Simulation summary

1. beta-SnS [Cmcm]: rev-vdW-DF2 total energy with respect to the Pnma structure 9.31 meV/atom